Calculated properties

We ran DD-PBE0 on HSE06 geometries on Cᵢ-Cᵢ in c-elemental silicon (charge -1, spin 1/2, about Cs symmetry, nucleus: Si with 4 Si at 2.32 to 2.36 Å, 3.14 Å from the atom with the most spin, mean of 2 alike) and found that its local spin population from Voronoi analysis is 0.035 electrons.